{"formula": "amorphous InGaZnO4 of low density (5.53 g/cm³)", "case": "Zn atom (bonded to 4 O; 3.43 Å from the defect) at an O vacancy (charge +2; the missing O was bonded to 1 In, 1 Ga and 1 Zn; nearest metals Ga at 1.8 Å, Zn at 1.8 Å, In at 2.2 Å, Zn at 2.8 Å and Zn at 3.3 Å)", "xc": "LAK on r2SCAN geometries", "remark": "such values missed their lab check; a learned potential made the glass", "quadrupole coupling C_Q of ⁶⁷Zn [MHz]": 34.1}